3C-SiC in F-43m, I on C's site, charge +3, no free-carrier scattering, 1e20 defects/cm³ by PBEsol (partly with r2SCAN force constants) + T-matrix and Boltzmann transport (remark: the same calculation in r2SCAN missed its lab check on dopants that give free carriers; the defect's scattering is probably a little low; may not be converged in the phonon mesh; from a small supercell, whose images affect the defect strongly) => lattice thermal conductivity at 300 K (free paths limited by boundaries to 20 nm) 27.3 W/(m K), lattice thermal conductivity at 300 K (free paths limited by boundaries to 100 nm) 55.4 W/(m K), lattice thermal conductivity at 300 K (free paths limited by boundaries to 1000 nm) 83.7 W/(m K)